## Hf6CuBi2 intermetallic (space group #189)
r2SCAN results
heat of formation: -0.2 eV per atom

## ordered Ta0.5Nb0.5Rh (space group #123)
r2SCAN results
heat of formation: -0.5 eV per atom

## KCdZn2(BO3)2F (space group P-31c)
r2SCAN results
heat of formation: -2.2 eV per atom

## Sc4PdGaAl2 intermetallic (space group #166)
r2SCAN results
heat of formation: -0.6 eV per atom

## Sr2Ca3Zn4 (space group P21/c)
r2SCAN results
heat of formation: -0.2 eV per atom

## YTaFe4 intermetallic (space group #216)
r2SCAN results
heat of formation: 0.1 eV per atom

## CaAlSn intermetallic (space group #194)
r2SCAN results
heat of formation: -0.5 eV per atom

## UMoO5 (space group C2/c)
r2SCAN+U results
heat of formation: -2.7 eV per atom